1. Ta5N6 (#193): DFT-r2SCAN CIELAB lightness L* 74, a* value 2, colour coordinate b* 1, C*_ab 2
2. Ga2Ag2Te3S (#5): r2SCAN+rVV10 density of states effective mass for electrons 0.11 mₑ, effective density of states for electrons at T = 300 K 9.5e+17 cm⁻³, energy offset of the second conduction band from the first 1.27 eV, hole mass 0.44 mₑ, valence band DOS mass 0.53 mₑ, effective valence band density of states (300 K) 9.7e+18 cm⁻³
3. Au4Pd7Ca (#2): DFT-r2SCAN calculated E_gap 0.00 eV
4. GaLiTeS (#9): DFT-r2SCAN distance to the convex hull 28 meV per atom, atomisation energy per atom 3.35 eV atom⁻¹, mass per unit volume 3.98 g/cm^3, formation energy per atom including spin-orbit coupling -0.937 eV atom⁻¹